r2SCAN+SOC run on ScZrSi (P-62m), neutral Zr vacancy, 27-atom cell finished: density of states within about 0.4 eV of the Fermi level = 0.888 states/eV per atom
EAM (force field) run on Ni7PdCu2Ag2 (P1) finished: bulk modulus = 123 GPa